DFT results

Na2ThAu2Se4 in C2/m; r2SCAN; avg. NN distance at the Na site (11 neighbors) 3.380 Å
Na2ThBr2I4 in C2/m, #12; r2SCAN; avg. NN distance at the Na site (11 neighbors) 4.062 Å